Computed values

gas-phase dissociative ionization e⁻ + BH2(SiMe3) → BH2⁺ + SiMe3 + 2 e⁻ / PBE0-D3(BJ)//ωB97X-D3(BJ) (remark: not checked against measurements) / minimum energy thermochemically required for the reaction at 0 K: 12.01 eV
the gas-phase dissociative ionization e⁻ + ZnEt2(NMe3) → ZnEt2⁺ + NMe3 + 2 e⁻ / PBE0-D3(BJ)//ωB97X-D3(BJ) (remark: not checked against measurements) / minimum energy thermochemically required for the reaction at 0 K: 8.32 eV
the gas-phase dissociative ionization e⁻ + Hf(SH)2 → Hf(SH) + SH⁺ + 2 e⁻ / ωB97M-V//ωB97X-D3(BJ) (remark: not checked against measurements) / minimum energy thermochemically required for the reaction at 0 K: 14.47 eV
the gas-phase dissociative ionization e⁻ + AlMe(OEt) → Al(OEt) + CH3⁺ + 2 e⁻ / r2SCAN-D4//ωB97X-D3(BJ) (remark: not checked against measurements) / minimum energy thermochemically required for the reaction at 0 K: 11.63 eV
formation of the Sn(NH<sub>2</sub>)⁺/NH<sub>2</sub>⁻ ion pair in electron collisions with free Sn(NH<sub>2</sub>)<sub>2</sub> molecules / r2SCAN-D4//ωB97X-D3(BJ) (remark: not checked against measurements) / minimum energy thermochemically required for the reaction at 0 K: 9.25 eV
gas-phase dissociative electron attachment e⁻ + Ti(vinyl)(OMe)3 → Ti(vinyl)(OMe)2⁻ + OCH3 / r2SCAN-D4//ωB97X-D3(BJ) (remark: not checked against measurements; a ground state's spin is unsure) / minimum energy thermochemically required for the reaction at 0 K: 3.93 eV
reaction ZrCl<sub>3</sub>(NCO)(g) + e⁻ → ZrCl<sub>2</sub>(NCO)⁺(g) + Cl⁻(g) + e⁻ / B2GP-PLYP-D3(BJ)//ωB97X-D3(BJ) (remark: not checked against measurements) / minimum energy thermochemically required for the reaction at 0 K: 9.07 eV
gas-phase dissociative ionization e⁻ + Si(NMe2)2(OMe) → Si(NMe2)(OMe) + NMe2⁺ + 2 e⁻ / PBE0-D3(BJ)//ωB97X-D3(BJ) (remark: not checked against measurements; a ground state's spin is unsure; the ion is taken intact, though it has a lower isomer) / minimum energy thermochemically required for the reaction at 0 K: 10.59 eV
gas-phase dissociative ionization e⁻ + CoCl2(PMe3) → CoCl(PMe3) + Cl⁺ + 2 e⁻ / ωB97M-V//ωB97X-D3(BJ) (remark: not checked against measurements) / minimum energy thermochemically required for the reaction at 0 K: 16.56 eV
the gas-phase dissociative ionization e⁻ + TaF4(OH) → TaF4 + OH⁺ + 2 e⁻ / B2GP-PLYP-D3(BJ)//ωB97X-D3(BJ) (remark: not checked against measurements) / minimum energy thermochemically required for the reaction at 0 K: 17.98 eV
gas-phase dissociative electron attachment e⁻ + TiCl(NMe2) → TiCl⁻ + NMe2 / r2SCAN-D4//ωB97X-D3(BJ) (remark: not checked against measurements) / minimum energy thermochemically required for the reaction at 0 K: 2.62 eV
the gas-phase ion-pair formation e⁻ + Al(iBu)2 → Al(iBu)⁺ + iBu⁻ + e⁻ / r2SCAN-D4//ωB97X-D3(BJ) (remark: not checked against measurements) / minimum energy thermochemically required for the reaction at 0 K: 8.93 eV
gas-phase dissociative ionization e⁻ + BMe(NEt2) → B(NEt2)⁺ + CH3 + 2 e⁻ / CCSD(T)//ωB97X-D3(BJ) (remark: not checked against measurements) / minimum energy thermochemically required for the reaction at 0 K: 10.86 eV
the gas-phase dissociative ionization e⁻ + SnHMe2 → SnMe2 + H⁺ + 2 e⁻ / r2SCAN-D4//ωB97X-D3(BJ) (remark: not checked against measurements) / minimum energy thermochemically required for the reaction at 0 K: 15.65 eV
gas-phase dissociative electron attachment e⁻ + BCl2(OEt) → BCl(OEt)⁻ (as loosely held pieces) + Cl / ωB97M-V//ωB97X-D3(BJ) (remark: not checked against measurements) / minimum energy thermochemically required for the reaction at 0 K: 3.96 eV
gas-phase dissociative ionization e⁻ + GeMe3(NEt2) → GeMe3⁺ + NEt2 + 2 e⁻ / PBE0-D3(BJ)//ωB97X-D3(BJ) (remark: not checked against measurements) / minimum energy thermochemically required for the reaction at 0 K: 9.28 eV